First-principles data

Compound; Space group; System; Method; Remark; Result
La-Ni-Ga compound LaNi2Ga2; I4/mmm, no. 139; -; DFT (PBEsol); -; formation energy -0.54 eV per atom
orthorhombic SiSe2; Ibam; at 1 GPa; r2SCAN+D3(BJ); doubtful: two programs disagree under rev-vdW-DF2; calculated minimum direct energy gap 2.188 eV